the gas-phase dissociation BCl(PH3) → BCl + PH3 / CCSD(T)//ωB97X-D3(BJ) (remark: not checked against measurements; a ground state's spin is unsure; the neutral has a lower form) / dissociation energy at 0 K 0.00 eV
orthorhombic RuP (Pnma) / RPBE//rev-vdW-DF2 (remark: not checked against measurements; has imaginary modes) / formation free energy at 200 °C with harmonic phonons, referenced to solid Ru and black phosphorus -0.565 eV/atom / formation free energy at 300 °C with harmonic phonons, referenced to solid Ru and black phosphorus -0.568 eV/atom / formation free energy at 400 °C with harmonic phonons, referenced to solid Ru and black phosphorus -0.570 eV/atom
PtCl2(CO)2* → PtCl2(CO)* + CO* on Si-terminated PtSi(011) (b < a < c) / harmonic transition-state theory on RPBE//rev-vdW-DF2 (remark: a pose with a barely broken bond is lower; it probably has a faster way to split; only an estimate, as no saddle converged) / base-10 logarithm of the forward reaction rate constant in s⁻¹ at 200 °C 13.0 / base-10 logarithm of the forward reaction rate constant in s⁻¹ at 300 °C 13.1 / base-10 logarithm of the forward reaction rate constant in s⁻¹ at 400 °C 13.1
gaseous GeMe2, name: dimethylgermanium / ωB97M-V//ωB97X-D3(BJ) / Ge 4p character of the added electron's orbital in the geometry-optimised anion 93 % / H 1s character of the added electron's orbital in the geometry-optimised anion 5 % / root-mean-square orbital radius r_rms of the excess electron (relaxed anion) 2.1 Å